When the gas-phase abstraction Ti(CH3)Cl3 + SiH3 → Ti(CH3)Cl2 + SiH3Cl is calculated with ωB97X-D3(BJ), the Ti Hirshfeld charge (first product) is 0.52 e, the d(Si–Cl) of the new bond in the second product is 2.05 Å, the Mayer bond order between the newly bonded Si and Cl atoms in the second product is 1.13 and the Hirshfeld atomic charge of Si in the second reaction product is 0.34 e.